Crystal	Case	Method	Remark	Isotropic ¹¹⁵In HFCC [MHz]	Principal value of A(¹¹⁵In) with the smallest magnitude [MHz]	Middle eigenvalue of the In-115 hyperfine matrix (ordered by magnitude) [MHz]	¹¹⁵In hyperfine coupling tensor principal component (largest in magnitude) [MHz]
amorphous In-Zn oxide (In:Zn = 1:2)	In atom (neighbours O at 2.09, 2.09, 2.10 and 2.19 Å; nearest metal Zn at 2.99 Å; 2.03 Å from the defect) with the most spin in its sphere at an O vacancy (charge +1; the missing O was bonded to 2 In and 2 Zn; nearest metals In at 2.0 Å, Zn at 2.1 Å, In at 2.2 Å, Zn at 2.9 Å and Zn at 3.5 Å)	HSE06 on r2SCAN geometries	not checked against measurements; a learned potential made the glass; it may ionize in a larger cell; this method's Ga and In couplings were 30 to 70% too small in two measured radicals; the isotropic part lacks core polarization; this form is never the stable one in HSE06	1320	1272	1273	1416